Simulation summary

Within PBEsol, the band of the bend of OH bonded to Si (mixed with the motion of the slab's own bonds; the 3rd highest in wavenumber of 3 such; one mode per cell) at the reacting site before the step O-H* + SiMe3(NMe2) → O-SiMe2(NMe2)* + CH4 on a-SiO2 with 4.1 surface OH sites per nm² (in-plane cell area of 1.5 nm²) (remark: such values missed their lab check in r2SCAN+rVV10; one small patch, and a learned potential made the glass; less sure, as it couples to atoms that were held) is found to have a harmonic wavenumber of 814 cm-1.